Calculated properties

When Ti3P-type Nb3Si in P42/n (at 300 K) is calculated with r2SCAN, the heat-carrier mean free path (median) is 63 nm, the median group velocity of heat-carrying phonons is 3.0 km s⁻¹ and the median phonon lifetime (heat-carrying modes) is 22 ps.
We ran r2SCAN+U on double perovskite Ca2FeSbO6 (600 K) and found that its heat-carrier mean free path (median) is 17 nm, its median group velocity of heat-carrying phonons is 3.8 km s⁻¹ and its median phonon lifetime (heat-carrying modes) is 3.5 ps.
We ran r2SCAN on scheelite LuLF (600 K) and found that its heat-carrier mean free path (median) is 17 nm, its median group velocity of heat-carrying phonons is 2.3 km s⁻¹ and its median phonon lifetime (heat-carrying modes) is 6.9 ps.
We ran r2SCAN+U on Cr1 Ga1 Ge1 O6 in P42nm (300 K) and found that its heat-carrier mean free path (median) is 27 nm, its median group velocity of heat-carrying phonons is 4.4 km s⁻¹ and its median phonon lifetime (heat-carrying modes) is 5.4 ps.